DFT results

At the DFT (PBEsol) level, face-centered cubic Au (+2.4% uniaxial deformation along [110]) (remark: doubtful: the k-mesh, or the interpolation on it, may be too coarse) shows an energy relative to the unstrained cell of -1.296 meV/atom and a uniaxial stress, positive in tension of 0.011 GPa.
At the PET-OMat-S (machine-learned potential) level, the Pt-Pd-Fe compound Pt2PdFe9 [P4/mmm] (-1% uniaxial deformation along [001]) shows an energy relative to the unstrained cell of 0.051 meV/atom and a uniaxial stress, positive in tension of -0.184 GPa.
At the SevenNet-0 (machine-learned potential) level, CrSn2 [P6222] (-0.75% biaxial strain in the (0001) plane) shows an energy relative to the unstrained cell of 0.536 meV/atom and a mean in-plane stress, positive in tension of -0.522 GPa.
At the PET-OMat-S (machine-learned potential) level, the rubidium potassium zinc phosphide Rb2K2ZnP2 [R-3m] (+2.4% uniaxial deformation along [1-100]) shows an energy relative to the unstrained cell of 1.288 meV/atom and a uniaxial stress, positive in tension of 0.444 GPa.
According to r2SCAN+D3(BJ), the ruthenium oxide RuO4 [C2/c] (+2% (001) biaxial strain, out-of-plane dimension fixed) has an energy relative to the unstrained cell of 0.657 meV/atom and a mean in-plane stress, positive in tension of 0.684 GPa.
At the rVV10 level, C8H12N4 [P-1] (+2.4% uniaxial deformation along [001]) shows an energy relative to the unstrained cell of 0.181 meV/atom and a uniaxial stress, positive in tension of 0.211 GPa.
According to r2SCAN meta-GGA, the sodium gold zirconium telluride NaAu3ZrTe4 [P-42m] (-3.6% (100) biaxial strain, out-of-plane dimension fixed) has an energy relative to the unstrained cell of 27.46 meV/atom and a mean in-plane stress, positive in tension of -4.412 GPa.
According to r2SCAN+D3(BJ), SnPt2S2Se4 [P3m1] (+1.2% uniaxial deformation along [1-100]) has an energy relative to the unstrained cell of 1.204 meV/atom and a uniaxial stress, positive in tension of 1.502 GPa.
At the DFT (PBEsol) level, the niobium oxide Nb2O5 [C2/m] (sheared by +1.5% between the [001] and [010] axes) shows an energy relative to the unstrained cell of 0.230 meV/atom and a shear stress of 0.278 GPa.
At the SevenNet-l3i5 (machine-learned potential) level, Nb2Si3C5 [I-4m2] (under biaxial strain of -1.2% in the (001) plane) shows an energy relative to the unstrained cell of 2.708 meV/atom and a mean in-plane stress, positive in tension of -2.983 GPa.
According to PET-OMAD-S (machine-learned potential), Mg2Cd5STe6 [Cm] (+2% uniaxial deformation along [010], cell otherwise fixed) has an energy relative to the unstrained cell of 2.376 meV/atom and a uniaxial stress, positive in tension of 1.165 GPa.
At the rev-vdW-DF2 level, MgV2O2F8 [C2/m] (under biaxial strain of -1% in the (001) plane) shows an energy relative to the unstrained cell of 1.051 meV/atom and a mean in-plane stress, positive in tension of -0.804 GPa.
According to MACE-MPA-0 (machine-learned potential), the Ti-Fe-Pd compound Ti3Fe2Pd [P4/mmm] (+3% (001) biaxial strain, out-of-plane dimension fixed) has an energy relative to the unstrained cell of 23.09 meV/atom and a mean in-plane stress, positive in tension of 8.261 GPa.
According to MACE-MPA-0 (machine-learned potential), Ge2Bi2Te5 [Cm] (under biaxial strain of -0.8% in the (100) plane) has an energy relative to the unstrained cell of 0.954 meV/atom and a mean in-plane stress, positive in tension of -0.570 GPa.
According to PET-OMat-S+D3(BJ) (machine-learned potential), C12H8AuN5O3 [C2] (-0.75% biaxial strain in the (001) plane) has an energy relative to the unstrained cell of 0.204 meV/atom and a mean in-plane stress, positive in tension of -0.303 GPa.
At the DFT (PBEsol) level, Ag2SnSiTe4 [P1] (+1.5% uniaxial strain along [010]) shows an energy relative to the unstrained cell of 0.382 meV/atom and a uniaxial stress, positive in tension of 0.273 GPa.